First-principles data

Crystal  Space group  System  Method  Result
tetragonal Mg8Cu2AlZn  P422  uniaxial strain ∥ [001]: -1%  SevenNet-l3i5 (machine-learned potential)  cell volume per atom 19.3 Å^3/atom
TlLiCa3O4  Cm  -  HSE06  computed band-gap energy 3.27 eV
monoclinic TiNbSi2  C2/m  -  r2SCAN  computed band-gap energy 0.00 eV
rhombohedral NaSbF6  R-3  -  PBE0@PBE  computed band-gap energy 8.54 eV
cubic MnAl3  Pm-3m  P = 12 GPa  HSE06  electronic density of states near the Fermi level (within about 0.2 eV) 0.299 states/eV per atom; spin polarisation of the electronic states near the Fermi level 9.26 %; highest spin moment of any atom 3.811 μB
cubic NiAlGe  F-43m  uniaxial strain ∥ [110]: +1.6%  r2SCAN  min. optical phonon freq. at Γ (imag. as negative) 202.9 cm^-1
tetragonal KBe4As3  P4/mmm  -  r2SCAN  cell volume per atom 17.4 Å^3/atom
rhombohedral BaSrPBr  R3m  -  LAK  cell volume per atom 35.3 Å^3/atom
trigonal CsPbBiBr6  P312  at the lattice parameters of CsPbBiCl6  HISS  computed E_g (direct) 4.140 eV
ScGaN2  R3m  on the lattice of ScAlN2  HSE06  computed band-gap energy 3.60 eV
KRbAuBr3Cl  Pm  -  HSE06  cell volume per atom 36.0 Å^3/atom
sphalerite ZnTe  -  uniaxial strain ∥ [110]: +1.2%  Stillinger-Weber (force field)  ΔE vs. the undeformed cell 0.724 meV atom⁻¹; uniaxial stress σ (positive in tension) 0.725 GPa